| compound | space group | case | method | remark | result |
|---|---|---|---|---|---|
| Co2CuIn | P4/mmm | - | r²SCAN | - | electronic DOS in a window of about ±0.2 eV centered on the Fermi energy 0.637 states/eV per atom; spin polarization near the Fermi level -51.12 %; largest on-site spin moment 1.797 μB |
| V2CO | P63/mmc | +3.6% shear strain between [0001] and [1-100] | HSE06 | - | electronic DOS in a window of about ±0.2 eV centered on the Fermi energy 0.332 states/eV per atom; ΔE vs. the undeformed cell 3.359 meV/atom; shear stress τ 3.336 GPa |
| VAg3 | I4/mmm | - | HSEsol | not the ground state | electronic DOS in a window of about ±0.2 eV centered on the Fermi energy 0.333 states/eV per atom; spin polarization near the Fermi level 7.74 %; largest on-site spin moment 3.064 μB |
| Zr3Ga2 | P4/mbm | - | r2SCAN+SOC | - | electronic DOS in a window of about ±0.2 eV centered on the Fermi energy 1.034 states/eV per atom |